Formula; Space group; System; Method; Remark; Result
tetragonal CuNpPO; P4/nmm; uniaxially strained by +2.4% along [001]; HSE; -; total magnetic moment per atom 0.75 μB per atom
Cd2RhAl3; R-3m; at 10 GPa; r²SCAN; -; "D(E) averaged from about 0.2 eV below to about 0.2 eV above E_F 0.260 states/eV per atom; modulus of rigidity (Hill average) 67.46 GPa; E_Hill 176.1 GPa; elastic modulus C11 226.6 GPa; elastic modulus C12 87.63 GPa; elastic modulus C13 114.8 GPa"
orthorhombic lanthanum platinum aluminum germanide LaPtAlGe; Cmcm; -; GGA-PBEsol; -; volume per atom 20.7 Å³ per atom
monoclinic Zr2TiSe3Te2S; Cm; -; rev-vdW-DF2; -; volume per atom 25.7 Å³ per atom
orthorhombic V2Pd intermetallic; Cmmm; -; r²SCAN; -; volume per atom 13.8 Å³ per atom
monoclinic TiHfS3Se; Cm; -; r2SCAN+rVV10; doubtful: it includes the strain energy of another functional's geometry; enthalpy of formation -1.65 eV/atom
Fe4ZnGaN2; P-6m2; -; r2SCAN+rVV10; -; enthalpy of formation 0.03 eV/atom
orthorhombic HgMg2Se2Te; Cmc2_1; -; DFT-LDA; doubtful: it includes the strain energy of another functional's geometry; enthalpy of formation -0.80 eV/atom
tetragonal cesium rubidium calcium antimonide CsRbCa2Sb2; P4mm; -; r²SCAN; -; enthalpy of formation -1.01 eV/atom
orthorhombic Ga2MoSbO8; Cmmm; -; PET-OMat-S (machine-learned potential); not the ground state; volume per atom 11.1 Å³ per atom
TaVZr2Se8; P-1; -; r2SCAN+rVV10; -; computed band-gap energy 0.00 eV
rhombohedral Ni2LiIO6; R3; -; GGA-PBEsol; -; maximum spin magnetic moment on a single atom 1.301 μB